HCOOH on the Si(100)-(2×1):F surface, one F on every dimer atom, molecularly adsorbed at 0.85 per nm²
functional: ωB97M-V//r²SCAN+rVV10
remark: not checked against measurements; at best metastable, as a reacted form is lower in r2SCAN+rVV10
E_ads (negative for stable adsorption): -0.79 eV

N₂H₄* → NH₂NH* + H* on Ir(111) precovered with 7.8 Cl/nm², slab area 1.03 × 10⁻¹⁴ cm² per cell
functional: r²SCAN+rVV10//rev-vdW-DF2
remark: the same calculation in rev-vdW-DF2 missed its lab check on clean surfaces' barriers; the barrier may be too high, as the path starts above the reactants' lowest state; the layer rearranges into a higher form than its reference, and a lower one may exist; the search may have missed a lower arrangement of the layer
E_TS − E(separately adsorbed products): 0.88 eV
difference in gas-referenced transition-state energy between the covered and clean surfaces (covered − clean): 0.60 eV

baddeleyite-type hafnium dioxide, Sn-Lu pair (Sn_Hf–Lu_Hf), most favourable atomic arrangement for each defect charge
functional: HSEsol
remark: the supercell may bias an open shell's anisotropy; not checked against measurements
lowest eigenvalue of the elastic dipole tensor in charge state 0 (positive for lattice expansion): 4.4 eV
second-largest principal component of the elastic dipole tensor for charge state 0 (positive if the defect expands the lattice): 9.6 eV
highest principal component of the elastic dipole tensor, P_max (charge state 0, positive for expansion of the host): 13.0 eV

β-Si₃N₄(0001) precovered with 6.0 F/nm² and 6.0 NH/nm², with 1.3 N/nm² each then replaced by 3 F, reaction N(surface) + 3 HF(g) → 3 F(surface) + NH3(g), periodic surface cell, 1.50 nm² in area
functional: HSE06//r²SCAN+rVV10
remark: not checked against measurements; a rebuilt layer, which a real surface needn't reach
mean ΔE_rxn from zero up to this coverage: -2.26 eV
mean differential reaction energy over the coverage step from 0.7 per nm² to this coverage: -2.27 eV

missing O atom with N added, near the boundary of amorphous HfO₂ on amorphous Al₂O₃, within non-crystalline Al₂O₃, 0.1 Å from interface no. 1
functional: HSE
remark: one site in one model
total spin magnetic moment (q = +3): 0.00 Bohr magnetons
nearest-neighbor distance of the N atom, to O, charge state +3: 1.436 Å
IAO charge of the N atom, charge state +3: -0.16 e

amorphous In-Ga oxide (In:Ga = 1:1), O atom (bonded to 3 In and 1 Ga at 1.92 to 2.49 Å), defect-free, quenched sample 6
functional: r²SCAN
remark: such values missed their lab check; a learned potential made the glass; the sign means little, as η is near 1
¹⁷O quadrupole coupling C_Q (eQV_zz/h): 2.58 MHz
η (EFG): 0.94

reaction Al(C₂H₅)₂(acac)* → Al(C₂H₅)₂* + acac* on Al-terminated NiAl(100), acac: acetylacetonate
functional: rev-vdW-DF2
remark: this method puts whole depositions too far uphill
reaction energy with each species adsorbed separately: 0.14 eV

Ge(111):H with one H on every atop site, gain peak (mostly the antisymmetric C-H stretch of CH3 bonded to N) in the infrared difference spectrum (after less before, reacting groups only, field normal to the surface, 20 cm-1 line width) of the step Ge-H* + Hf(NMe2)4 → Ge-Hf(NMe2)3* + HNMe2, computational cell 1.2 nm² in area
functional: r²SCAN+rVV10
remark: the product may have lower forms
harmonic frequency: 2995 cm^-1

decomposition of surface-bound HCOOH to surface-bound HCOO and H on Mo(110) with 7.1 coadsorbed CO per nm², slab area 1.12 × 10⁻¹⁴ cm² per cell
functional: harmonic transition-state theory on RPBE//rev-vdW-DF2
remark: the layer rearranges into a higher form than its reference, and a lower one may exist; any barrier to entering the layer is left out
decadic logarithm of the reactive sticking coefficient at 300 °C in the absence of blocking by the layer: -5.8

amorphous oxide with a metal composition of In:Ga:Zn = 1:4:1, O atom (neighbours Ga at 1.86 Å (which has 4 O), Ga at 1.89 Å (4 O), Ga at 2.06 Å (4 O); H at 2.28 Å; 2.28 Å from the defect) at interstitial H (charge -1; as H on metal; nearest metals Ga at 1.7 Å, Ga at 1.8 Å, Ga at 2.6 Å, Zn at 2.7 Å and In at 3.1 Å)
functional: r²SCAN ΔSCF
remark: not checked against measurements; a learned potential made the glass; usually not the lowest form at this charge; without the cell's charged background, about 0.2 eV higher per unit of positive charge
ΔBE(O 1s) relative to the O mean in the defect-free film: -0.18 eV

amorphous In-Ga-Zn oxide (In:Ga:Zn = 4:1:1), O atom (neighbours Ga at 1.85 Å (which has 4 O), In at 2.10 Å (4 O), In at 2.49 Å (6 O)), defect-free, quenched sample 7, 1 eV broadening, energy scale calibrated to ZnO's measured peak
functional: LAK with a full core hole on r²SCAN geometries
remark: not checked against measurements; a learned potential made the glass
O K-edge σ_abs at peak 1 of 3: 1.12 Mb
absolute height of the 2nd of 3 peaks in the oxygen K-edge absorption spectrum: 0.47 Mb
photoabsorption cross-section σ at the 3rd of 3 O K-edge peaks: 0.35 Mb

Zn₄SeS₃ (P4̄3m), Hf dopant on a Zn site (Hf_Zn), alloy with ordered site occupancies
functional: DD-RSH-CAM
d_min(Hf–S), q = -1: 2.45 Å
off-center displacement of Hf (charge state -1): 0.38 Å

amorphous InZnO_x (In/Zn = 1/1), metal atom (of those within 4 Å) whose 1s level changes most at an O vacancy (charge +2)
functional: HSE06 on r²SCAN geometries
remark: such values missed their lab check, which had only other elements; a learned potential made the glass; some sites aren't minima in HSE06; some sites include a lasting rearrangement of the glass
average magnitude of C_Q = e²qQ/h for ¹¹⁵In over 15 sites where the species is In: 288 MHz
smallest absolute ¹¹⁵In quadrupole coupling constant C_Q among 15 sites where the atom is In: 183 MHz
largest absolute ¹¹⁵In quadrupole coupling constant C_Q among 15 sites where the atom is In: 421 MHz
¹¹⁵In C_Q magnitude std. dev. (1σ, 15 In sites): 77 MHz
mean absolute ¹¹⁵In NQCC (C_Q) for the 5 sites with 4 O in the first coordination shell: 316 MHz
mean absolute ¹¹⁵In NQCC (C_Q) for the 8 sites with 5 O in the first coordination shell: 269 MHz

gas-phase abstraction reaction of Br atoms with SiH(CH₃)₃ to give Si(CH₃)₃ and HBr
functional: PW6B95-D3(BJ)//ωB97X-D3(BJ)
ΔH_r(T = 298 K): 27.3 kJ mol⁻¹

MgO(111) (hydroxylated, bridging OH: 13.1 nm⁻²), surface Mg atom (bonded to 5 O, and to F of the adsorbate; 1.1 Å below the adsorbate-free surface's top heavy atom; Mg-O 1.99 to 2.16 Å, Mg-adsorbate F 1.96 Å) beside reacted WF6 (split into F5OW (with O from the slab, with no bond to the surface) and F (on Mg)), at a coverage of 1.09/nm²
functional: r²SCAN ΔSCF on r²SCAN+rVV10 geometries
remark: its lab check passed, but had no case like this; its calibration, in a metal, may not carry over; other products may be lower
binding energy E_b of the magnesium 2p3/2 level with respect to the vacuum level of the surface without adsorbates (calibrated to one measured line): 51.92 eV

amorphous Al2O3 with 7.2 F per nm², F atom (bonded to C; F-C 1.30 Å; one of 4 alike) of intact adsorbed hexafluorobutadiene, coverage 0.90 per nm²
functional: r²SCAN+rVV10
remark: one small patch, and a learned potential made the glass; the surface is metastable, as it has a lower form
perpendicular height above the outermost heavy atom of the adsorbate-free substrate: 0.1 Å

amorphous oxide with a metal composition of In:Ga:Zn = 2:1:1, O atom (bonded to 2 In and 1 Ga; 3.97 Å from the defect) at an O vacancy holding two H (charge 0; as two H on metals; the missing O was bonded to 3 In; nearest metals In at 1.9 Å, In at 2.1 Å, In at 2.3 Å, In at 3.1 Å and Ga at 3.4 Å)
functional: HSE06 on r²SCAN geometries
remark: such values missed their lab check; a learned potential made the glass; the sign means little, as η is near 1
¹⁷O quadrupole coupling C_Q (eQV_zz/h): 4.08 MHz

alpha-quartz silicon dioxide (P3₂21), C-As pair (C_O–As_Si), N↑ − N↓ equivalent to 1 μB at q = 0 and 0 μB at q = -1
functional: HISS
remark: it has rearranged away from the named sites
mass-weighted lattice relaxation ΔQ between the 0 and -1 charge states: 2.50 amu^½ Å
maximum ionic displacement between the 0 and -1 charge states: 0.17 Å

TiSi₂ (titanium disilicide) (Fddd), Ca dopant on a Ti site (Ca_Ti)
functional: optB86b-vdW on r²SCAN geometries
remark: not checked against measurements
dissolution energy of Ca with elemental bulk Ca and Ti as reference states: 3.26 eV

C occupying one Si site near the interface between (0001)-oriented 4H-SiC and its Al₂O₃ overlayer, 3-C, 1-O bonded site 1.0 Å into 4H-SiC from interface 1, Si face (0001) against Al₂O₃
functional: r²SCAN
remark: one site in one model; includes a wider rearrangement of the stack; not converged with the cell's size; an unsure charge correction; the same calculation in HSE06 missed its lab check
(0/-2) charge transition level above the VBM of 4H-SiC: 2.11 eV

wurtzite aluminium nitride, vacancy-Hf pair (v_Al–Hf_Al), charge +1, spin 3/2, about Cs symmetry, nucleus: N with 2 Al at 1.84 Å and 1 Hf at 1.96 Å, 3.27 Å from the atom with the most spin
functional: PBEsol on HSE06 geometries
remark: the ground state is unsure
isotropic part of the nitrogen-14 hyperfine tensor: 5.61 MHz
axial part b of the ¹⁴N hyperfine interaction (A∥ = a_iso + 2b): 3.55 MHz
e²Qq/h (¹⁴N): -1.84 MHz
net unpaired spin inside the atomic Voronoi polyhedron: 0.247 electrons

the aqueous cleavage of the Si-O bond of SiF-O at a bridgehead of the cage Si(OSiH2O)3SiH (a cluster model of SiO2) by F⁻, 3 further explicit waters, etchant at 1 mol/L, associative path
functional: LC-ωPBE-D3(BJ)/SMD//B3LYP-D4
remark: this method missed its lab check
complexation free energy at 25 °C (reactant complex minus separated reactants): 42.9 kJ mol⁻¹
activation free energy from the separated reactants to the first transition state (Si–F bond formation) at 25 °C: 47.7 kJ mol⁻¹
relative Gibbs energy of the intermediate adduct (25 °C, separated reactants taken as zero): 16.0 kJ mol⁻¹
free energy of the second transition state (Si–O bond breaking) relative to the isolated reactants at 25 °C: 61.4 kJ mol⁻¹
Gibbs energy ΔG of the post-reactive complex relative to the reactants at infinite separation (25 °C): 4.5 kJ mol⁻¹

free-standing Hf₀.₅Zr₀.₅O₂ slab (parent phase: monoclinic P21/c, orientation: (001), cation layers: 6), Hf and Zr in alternate planes, 2×1 cell, bare, doped with 2 N for O and 1 O vacancy per 53 Å² cell, dopants in the second cation layer at the face with the lower vacuum level before doping
functional: r²SCAN+rVV10
remark: this method missed its lab check; the doped film is only metastable with the dopants in the middle
segregation energy relative to dopants at the film center (negative when segregation is favored): -0.036 eV per N

luzonite-type Ga₃AlAs₄, Ge dopant on a Ga site (Ge_Ga), alloy with ordered site occupancies
functional: r²SCAN with HSE06 band edges
remark: this method missed its lab check
upper limit of the stable charge-state range: 1 e
lower limit of the stable charge states: 0.00 e